Calculated properties

Formula; Space group; Case; Theory; Remark; Result
B-O bond cleavage in B(OH)₂-OSi(OH)₃ (a borosilicate glass cluster model) by H₃PO₄ with H₃O⁺ in aqueous solution; -; 3 further explicit waters, etchant at 1 mol/L, its parts already together, associative path; LC-ωPBE-D3(BJ)/SMD//B3LYP-D4; "this method missed its lab check; the change with temperature is unreliable"; "log10 of the Eyring rate constant per bond (s⁻¹) at 80 °C and 1 M preassociated etchant 2.0; log10 of the Eyring rate constant per bond (s⁻¹) at 160 °C and 1 M preassociated etchant 1.9"
reaction Mo2N(s) + MoCl4(g) → 2 MoCl2(s) + MoN(s); -; -; RPBE//rev-vdW-DF2; this method missed its lab check, putting depositions too far uphill; "electronic reaction energy ΔE_r -1.10 eV; ΔG_rxn (200 °C, each gas at 1 bar) 0.18 eV; ΔG_rxn (300 °C, each gas at 1 bar) 0.43 eV; ΔG_rxn (400 °C, each gas at 1 bar) 0.68 eV"
amorphous multicomponent oxide with In, Ga and Zn cations in a mole ratio of 2:3:1; -; "O atom (neighbours Ga at 1.82 Å (which has 4 O), Ga at 1.93 Å (5 O), In at 2.19 Å (5 O), Zn at 2.31 Å (5 O); 2.58 Å from the defect) at an O vacancy (charge +2; the missing O was bonded to 2 In, 1 Ga and 1 Zn; nearest metals In at 2.3 Å, Zn at 2.3 Å, In at 2.9 Å, Ga at 2.9 Å and Ga at 3.4 Å)"; r2SCAN with half a core hole; "such values missed their lab check; a learned potential made the glass"; "O K-edge absorption onset shift relative to the same atom without the defect 0.00 eV; O K-edge XANES centroid shift (same atom, with defect minus without) 0.11 eV"
additional lithium atom in the amorphous Ti₃₇Al₂₇C₃₆ matrix; -; relaxed from the largest voids, mean over sites; PBEsol on r2SCAN geometries; "not checked against measurements; a learned potential made the glass; an estimate, as the glass settled further at some sites"; solution energy with respect to elemental bulk Li 0.16 eV
NH-terminated TiN(111) (1 ML of NH on the sites of the next N layer); -; "N atom (in C7H13N2Ti; bonded to 2 C and Ti; accepting an H bond from N) of the adsorbed product of the step N-Ti(C5H5)(NMe2)2* + NH3 → N-Ti(C5H5)(NH2)(NMe2)* + HNMe2 (earlier: TiCp(NMe2)3 binds at N-H and loses NMe2 as HNMe2), coverage 1.08 per nm²"; r2SCAN on r2SCAN+rVV10 geometries; "an idealized termination; the product may have lower forms; the hole is probably overscreened in this small cell"; "Bader charge on N in the core-hole state, including the charge of the hole -1.18 e; Bader electrons gained by the adsorbate upon core-hole creation (overestimates the charge transfer) 0.60"
Al₅O₁₂Y₃ garnet; -; bismuth dopant on an yttrium site (Bi_Y); r2SCAN; -; "number of unpaired electrons in the +2 charge state 0.0; number of unpaired electrons in the +1 charge state 1; number of unpaired electrons in the 0 charge state 0.0; m_loc(Bi), q = +1, PAW-sphere projection 0.15 μ_B"
rutile SnO2; P42/mnm; Ca migration by the interstitial mechanism, path: the lowest for long-range travel along one line, charge +2; HSE06; not checked against measurements; "lowest eigenvalue of the saddle-point elastic dipole tensor relative to the orientation-averaged ground state (positive for lattice expansion) -2.7 eV; ΔP_2 (ΔP_1 ≤ ΔP_2 ≤ ΔP_3), principal values of the saddle-point elastic dipole minus the orientation-averaged ground-state dipole, positive = expansive 0.8 eV; max. principal value of the migration dipole tensor, transition state minus orientational average of the ground state (> 0 for expansion) 0.8 eV"
zinc-blende GaAs; F-43m; As on Ga's site next to B on Ga's site, charge 0; r2SCAN; -; "atoms-in-molecules (AIM) charge of one arsenic atom 1.2 Å from the defect's center -0.46 e; atoms-in-molecules (AIM) charge of one arsenic atom 2.1 Å from the defect's center 0.21 e; atoms-in-molecules (AIM) charge of one arsenic atom 2.9 Å from the defect's center -0.54 e; atoms-in-molecules (AIM) charge of one arsenic atom 3.0 Å from the defect's center -0.53 e; mean QTAIM charge q(As) of 2 atoms 3.3 Å from the centre of the defect -0.52 e; mean QTAIM charge q(Ga) of 2 atoms 3.3 Å from the centre of the defect 0.66 e"